Computed values

hybrid DFT (HSE06) run on MoAl5 in P6_322 finished: calculated band gap = 0.00 eV
DFT-PBEsol run on La2AuCu in Pm finished: density of states within about 0.2 eV of the Fermi level = 0.889 states/eV per atom, mean Fermi velocity = 2.867 10⁵ m/s, shear modulus (Hill average) = 12.16 GPa, Young's modulus (Hill average) = 34.21 GPa, Drude plasma energy (mean over directions) = 3.227 eV, resistivity times mean free path, ρλ (mean over directions) = 17.64 10⁻¹⁶ Ω m²
DFT-PBEsol run on Ag4TiTe4 in I-42m finished: bulk modulus = 48 GPa
MS0 run on TiZrGe in P4/nmm, cell parameters taken from TiVGe (remark: doubtful: the average over energy may be far from the value at the Fermi level itself, and can even change the other way) finished: density of states within about 0.2 eV of the Fermi level = 0.517 states/eV per atom